Computed values

crystal, symmetry, method, result
Ta4BSe5, "C2/m, no. 12", r2SCAN meta-GGA, permittivity at 633 nm (ε1) 12; permittivity at 633 nm (ε2) 16
YIrP, "P63/mmc, no. 194", r2SCAN meta-GGA, energy of formation -1.3 eV/atom
La6IrSe5, "C2/m, no. 12", r2SCAN+rVV10, site moments (Ir) -0.05 μB
Ba8Ca3, "C2/m, no. 12", r2SCAN meta-GGA, elastic constant (C44) 8.7 GPa; elastic constant (C55) 7.9 GPa; elastic constant (C66) 3.1 GPa; elastic constant (C15) -0.8 GPa; elastic constant (C25) -2.3 GPa; elastic constant (C35) 5.1 GPa